Calculated properties

Q: What does MACE-MPA-0 (machine-learned potential) give for SnSiO4 (Cmmm) (uniaxial strain ε = -0.5% along [100])?
A: The energy relative to the unstrained structure is 0.310 meV atom⁻¹ and the uniaxial stress (tension positive) is -1.943 GPa.

Q: What does GFN1-xTB (tight binding) give for a sheet of WS2 (+1% biaxial strain in its plane)?
A: The energy relative to the unstrained structure is 2.408 meV atom⁻¹ and the average in-plane stress (tensile positive) is 1.266 N/m.

Q: What does MACE-MPA-0 (machine-learned potential) give for SiO2 (P6222) (-1.5% biaxial strain in the (10-10) plane)?
A: The energy relative to the unstrained structure is 4.244 meV atom⁻¹ and the average in-plane stress (tensile positive) is -3.241 GPa.

Task: estimate the GGA-PBEsol result for the strontium indium tantalum oxide Sr2InTaO6 (C2/m) (+2% isotropic strain within the (100) plane).
Answer: energy relative to the unstrained structure 9.635 meV atom⁻¹ and average in-plane stress (tensile positive) 5.787 GPa